First-principles data

compound & symmetry & case & theory & result & expt. \\
\hline
Cd$_2$O$_6$PbTi (0001) & R3, No. 146 & - & band alignment in G0W0 (on r²SCAN's bands) & G0W0 ionization potential 6.99 eV; depth of the G0W0 conduction band minimum below the vacuum level at the most stable surface 4.50 eV & - \\
Ca3Pb2Bi2O12 & R-3 & (0001) surface & G0W0@r²SCAN, with the vacuum from r²SCAN & G0W0 ionization potential 8.68 eV; depth of the G0W0 quasiparticle conduction band edge below the vacuum level 5.76 eV & - \\
monazite-type bismuth phosphate (011) & - & - & band alignment in G0W0 (on r²SCAN's bands) & G0W0 ionization potential 9.20 eV; depth of the G0W0 conduction band minimum below the vacuum level at the most stable surface 3.14 eV & - \\
Br$_4$Cl$_2$InTl (001) & C2/m, No. 12 & - & band alignment in G0W0 (on r²SCAN's bands) & G0W0 ionization potential 8.47 eV; depth of the G0W0 conduction band minimum below the vacuum level at the most stable surface 5.22 eV & - \\
AsBe$_4$GaTe$_4$ (010) & Imm2, No. 44 & - & band alignment in G0W0 (on r²SCAN's bands) & G0W0 ionization potential 6.12 eV; depth of the G0W0 conduction band minimum below the vacuum level at the most stable surface 3.34 eV & - \\
2H-PbI2 & P-3m1 & (0001) surface & band alignment in G0W0 (on r²SCAN's bands) & G0W0 ionization potential 7.35 eV; depth of the G0W0 conduction band minimum below the vacuum level at the most stable surface 3.86 eV & - \\
Br$_2$S$_2$Ta (001) & P$\bar{1}$, No. 2 & - & band alignment in G0W0 (on r²SCAN's bands) & G0W0 ionization potential 6.29 eV; depth of the G0W0 quasiparticle conduction band edge below the vacuum level 3.44 eV & - \\
InSnF7 & P21 & (001) surface & band alignment in G0W0 (on r²SCAN's bands) & G0W0 ionization potential 13.97 eV; depth of the G0W0 conduction band minimum below the vacuum level at the most stable surface 6.38 eV & - \\
NiInAsO6 & P312 & (11-20) surface & band alignment in G0W0 (on r²SCAN's bands) & G0W0 ionization potential 8.93 eV; depth of the G0W0 conduction band minimum below the vacuum level at the most stable surface 6.23 eV & - \\
ClCrInO$_4$ (001) & P4/n, No. 85 & - & band alignment in G0W0 (on r²SCAN's bands) & G0W0 ionization potential 9.75 eV; depth of the G0W0 conduction band minimum below the vacuum level at the most stable surface 5.16 eV & - \\
4H-zinc sulfide (11$\bar{2}$0) & - & - & band alignment in G0W0 (on r²SCAN's bands) & G0W0 ionization potential 7.31 eV; depth of the G0W0 conduction band minimum below the vacuum level at the most stable surface 3.52 eV & ZnS (phase not stated): ionisation energy = 7.5 eV, electron affinity = 3.9 eV (300 K) \\
double perovskite Ba$_2$MgMoO$_6$ (110) & - & - & band alignment in G0W0 (on r²SCAN's bands) & G0W0 ionization potential 7.03 eV; depth of the G0W0 conduction band minimum below the vacuum level at the most stable surface 3.23 eV & - \\